According to r²SCAN+rVV10, rhombohedral Ba3AcInS6 (space group R-3c, no. 167) has a theoretical smallest valence-to-conduction band separation at the same k-point of 2.64 eV and a theoretical band gap with SOC of 2.62 eV. At the hybrid DFT (HSE06) level, monoclinic Tl2LaPuS4 (space group P2/m, no. 10) shows a theoretical smallest valence-to-conduction band separation at the same k-point of 2.57 eV. At the hybrid DFT (HSE06) level, RbBaZnF6 (space group Imma) shows a theoretical smallest valence-to-conduction band separation at the same k-point of 1.60 eV. According to hybrid DFT (HSE06), tetragonal Rb3Ta2NCl10 (space group I4/mmm, no. 139) has a theoretical smallest valence-to-conduction band separation at the same k-point of 3.91 eV, a theoretical band gap with SOC of 3.79 eV and a theoretical lowest direct bandgap including spin-orbit interaction of 3.82 eV. At the hybrid DFT (HSE06) level, trigonal NiPdNpO6 (space group P-31c, no. 163) shows a theoretical smallest valence-to-conduction band separation at the same k-point of 2.53 eV. At the hybrid DFT (HSE06) level, orthorhombic Ag2NiFeF7 (space group Imma, no. 74) shows a theoretical smallest valence-to-conduction band separation at the same k-point of 2.60 eV. At the r²SCAN+U level, La5CoRe3O16 (space group P-1) shows a theoretical smallest valence-to-conduction band separation at the same k-point of 0.46 eV and a theoretical band gap with SOC of 0.48 eV. According to GW (G0W0 from r²SCAN), trigonal Hg3SiS2F6 (space group P-3m1, no. 164) has a theoretical smallest valence-to-conduction band separation at the same k-point of 5.52 eV, a spectral weight of the quasiparticle peak at the VBM of 0.78, a quasi-particle pole strength at the conduction band bottom of 0.81, a theoretical band gap with SOC of 5.17 eV and a theoretical lowest direct bandgap including spin-orbit interaction of 5.53 eV.